{"compound": "Mg6TiO8", "space_group": "Fm-3m", "system": "+0.75% uniaxial strain along [001]", "method": "MS1", "volume [Å³/atom]": 10.1}